Simulation summary

## SiGe (#187)
r2SCAN results
volume: 21.3 Å³/atom

## TiRu2RhAl2 (#10)
HSE06 results
density of states within about 0.4 eV of the Fermi level: 0.263 states/eV per atom

## ZrPtSi (#62)
PBEsol results
shear modulus (Hill average): 110.5 GPa
Young's modulus (Hill average): 280.0 GPa
Poisson's ratio (Hill average): 0.267
longitudinal speed of sound in a polycrystal: 5.664 km/s
transverse speed of sound in a polycrystal: 3.195 km/s
elastic Debye temperature: 419.3 K

## Ta10MoW (#12), +0.75% biaxial strain in the (001) plane
PBEsol results
remark: without LO-TO splitting
top optical phonon: 200 cm-1